[r²SCAN] a-InGaZnO₄ obtained at a quenching rate of 3 K ps⁻¹, O atom (bonded to 1 In, 2 Ga and 1 Zn at 1.89 to 2.23 Å), defect-free, melt-quenched sample 3 (remark: such values missed their lab check; a learned potential made the glass): nuclear quadrupole coupling constant C_Q of ¹⁷O = -2.88 MHz, electric field gradient asymmetry parameter = 0.75
[r²SCAN] non-crystalline In–Ga–Zn oxide with [In]:[Ga]:[Zn] = 1:1:4, Ga atom (bonded to 4 O; 2.66 Å from the defect) at interstitial H (charge -1; as a hydroxyl; nearest metals Zn at 2.4 Å, Zn at 2.6 Å, Zn at 2.6 Å, Ga at 2.7 Å and In at 2.7 Å) (remark: such values missed their lab check; a learned potential made the glass; the structure isn't a minimum in HSE06; it may ionize in a larger cell; metals trap two of the electrons, and in HSE06 such forms are almost never as stable as charge +1; the sign means little, as η is near 1): gallium-71 quadrupolar coupling C_Q = -10.8 MHz, electric field gradient asymmetry parameter = 0.92